Simulation summary

transition-state theory on r2SCAN+rVV10 with PBEsol's prefactor gives a single Al adatom at an A step (with a square microfacet) of Pd(111) (remark: this method missed its lab check on barriers; the adatom is metastable, as it's lower once it enters or rearranges the surface; the slab's magnetism may be an artefact) a rate per path of hopping on the terrace (25 °C) of 6.3e+09 s⁻¹, a rate per path of hopping on the terrace (100 °C) of 2.3e+10 s⁻¹ and a rate per path of hopping on the terrace (250 °C) of 1e+11 s⁻¹.
transition-state theory on PBEsol predicts that an individual Nb adatom at the Zn(0001) B-step with triangular microfacets (remark: the same calculation in r2SCAN+rVV10 missed its lab check on barriers; the prefactor is assumed, and may be tenfold off) has a rate per path of hopping on the terrace (25 °C) of 0.00040 s⁻¹, a rate per path of hopping on the terrace (100 °C) of 0.90 s⁻¹, a rate per path of hopping on the terrace (250 °C) of 6400 s⁻¹ and a rate per path of hopping on the terrace (400 °C) of 940000 s⁻¹.
transition-state theory on RPBE with PBEsol's prefactor gives an individual Ir adatom at the Pt(111) B-step with triangular microfacets (remark: the same calculation in r2SCAN+rVV10 missed its lab check on barriers; functionals disagree on its spin) a rate per path of hopping on the terrace (25 °C) of 2.9e+07 s⁻¹, a rate per path of hopping on the terrace (100 °C) of 2.8e+08 s⁻¹, a rate per path of hopping on the terrace (250 °C) of 3.8e+09 s⁻¹ and a rate per path of hopping on the terrace (400 °C) of 1.6e+10 s⁻¹.
transition-state theory on RPBE with r2SCAN+rVV10's prefactor predicts that one Al adatom at the A step of Re(0001), the step with a square microfacet (remark: the same calculation in r2SCAN+rVV10 missed its lab check on barriers; only a scale, as the barrier is under 3 kT) has a rate per path of hopping on the terrace (250 °C) of 2.2e+11 s⁻¹ and a rate per path of hopping on the terrace (400 °C) of 4e+11 s⁻¹.
transition-state theory on r2SCAN+rVV10 with PBEsol's prefactor predicts that an individual Pd adatom at the Rh(111) B-step with triangular microfacets (remark: this method missed its lab check on barriers; the slab's magnetism may be an artefact) has a rate per path of hopping on the terrace (25 °C) of 5.8e+09 s⁻¹, a rate per path of hopping on the terrace (100 °C) of 1.8e+10 s⁻¹ and a rate per path of hopping on the terrace (250 °C) of 6.7e+10 s⁻¹.
transition-state theory on PBEsol with r2SCAN+rVV10's prefactor predicts that an individual Pd adatom at the Au(111) B-step with triangular microfacets (remark: the same calculation in r2SCAN+rVV10 missed its lab check on barriers; only a scale, as the barrier is under 3 kT) has a rate per path of hopping on the terrace (250 °C) of 2.2e+11 s⁻¹ and a rate per path of hopping on the terrace (400 °C) of 3.7e+11 s⁻¹.
transition-state theory on r2SCAN+rVV10 gives one Nb adatom at the A step of Ag(111), the step with a square microfacet (remark: this method missed its lab check on barriers; the adatom is metastable, as it's lower once it enters or rearranges the surface; only a scale, as the barrier is under 3 kT) a rate per path of hopping on the terrace (25 °C) of 4.4e+11 s⁻¹, a rate per path of hopping on the terrace (100 °C) of 5.2e+11 s⁻¹, a rate per path of hopping on the terrace (250 °C) of 6.3e+11 s⁻¹ and a rate per path of hopping on the terrace (400 °C) of 7e+11 s⁻¹.
transition-state theory on r2SCAN+rVV10 with RPBE's prefactor predicts that a single Ta adatom at a close-packed step of fcc Co(100) (remark: this method missed its lab check on barriers; the adatom is metastable, as it's lower once it enters or rearranges the surface) has a rate per path of hopping on the terrace (25 °C) of 460 s⁻¹, a rate per path of hopping on the terrace (100 °C) of 38000 s⁻¹, a rate per path of hopping on the terrace (250 °C) of 5.8e+06 s⁻¹ and a rate per path of hopping on the terrace (400 °C) of 9.5e+07 s⁻¹.
transition-state theory on r2SCAN+rVV10 with PBEsol's prefactor predicts that the Ru monomer at an A step (square microfacet) on Ru(0001), with Sb at every third edge site (remark: this method missed its lab check on barriers; the adatom is metastable, as it's lower once it enters or rearranges the surface; the program warned about an electronic state; functionals disagree on its spin; the slab's magnetism may be an artefact; the added element's arrangement is assumed) has a rate per path of hopping on the terrace (25 °C) of 32000 s⁻¹, a rate per path of hopping on the terrace (100 °C) of 1.3e+06 s⁻¹ and a rate per path of hopping on the terrace (250 °C) of 8.7e+07 s⁻¹.
transition-state theory on r2SCAN+rVV10 with PBEsol's prefactor gives one Au adatom at the A step of Zr(0001), the step with a square microfacet (remark: this method missed its lab check on barriers; the slab's magnetism may be an artefact) a rate per path of hopping on the terrace (25 °C) of 2.1e+09 s⁻¹, a rate per path of hopping on the terrace (100 °C) of 7.6e+09 s⁻¹ and a rate per path of hopping on the terrace (250 °C) of 3.4e+10 s⁻¹.
transition-state theory on RPBE with PBEsol's prefactor gives a single Al adatom at a close-packed step on the Nb(110) surface (remark: the same calculation in r2SCAN+rVV10 missed its lab check on barriers; the slab's magnetism may be an artefact) a rate per path of hopping on the terrace (25 °C) of 3.5e+08 s⁻¹, a rate per path of hopping on the terrace (100 °C) of 2.2e+09 s⁻¹, a rate per path of hopping on the terrace (250 °C) of 1.8e+10 s⁻¹ and a rate per path of hopping on the terrace (400 °C) of 5.7e+10 s⁻¹.
transition-state theory on PBEsol with r2SCAN+rVV10's prefactor predicts that a single Bi adatom at a close-packed step on the Al(100) surface (remark: the same calculation in r2SCAN+rVV10 missed its lab check on barriers) has a rate per path of hopping on the terrace (25 °C) of 210 s⁻¹, a rate per path of hopping on the terrace (100 °C) of 20000 s⁻¹, a rate per path of hopping on the terrace (250 °C) of 3.5e+06 s⁻¹ and a rate per path of hopping on the terrace (400 °C) of 6.1e+07 s⁻¹.
transition-state theory on RPBE predicts that one Zr adatom at the A step of Ni(111), the step with a square microfacet (remark: the same calculation in r2SCAN+rVV10 missed its lab check on barriers) has a rate per path of hopping on the terrace (25 °C) of 6.7e+10 s⁻¹.
transition-state theory on RPBE with r2SCAN+rVV10's prefactor predicts that one Sn adatom at the A step of Os(0001), the step with a square microfacet (remark: the same calculation in r2SCAN+rVV10 missed its lab check on barriers; only a scale, as the barrier is under 3 kT) has a rate per path of hopping on the terrace (100 °C) of 7.4e+10 s⁻¹, a rate per path of hopping on the terrace (250 °C) of 1.7e+11 s⁻¹ and a rate per path of hopping on the terrace (400 °C) of 2.7e+11 s⁻¹.
transition-state theory on RPBE with PBEsol's prefactor gives a single Cu adatom at an A step (with a square microfacet) of Hf(0001) (remark: the same calculation in r2SCAN+rVV10 missed its lab check on barriers; the slab's magnetism may be an artefact; only a scale, as the barrier is under 3 kT) a rate per path of hopping on the terrace (400 °C) of 1.4e+11 s⁻¹.
transition-state theory on PBEsol with r2SCAN+rVV10's prefactor predicts that a single Zn adatom at a close-packed step of Cu(100) (remark: the same calculation in r2SCAN+rVV10 missed its lab check on barriers) has a rate per path of hopping on the terrace (25 °C) of 430000 s⁻¹, a rate per path of hopping on the terrace (100 °C) of 1.1e+07 s⁻¹, a rate per path of hopping on the terrace (250 °C) of 4.3e+08 s⁻¹ and a rate per path of hopping on the terrace (400 °C) of 3.3e+09 s⁻¹.